Calculated properties

Within DFT-LDA, AlIn3Te4 (space group I422, No. 97) (remark: doubtful: the cell and its end members may not have kept one structure) is found to have an E_mix (ref. InTe and AlTe, both I4/mcm) of 85.64 meV/atom.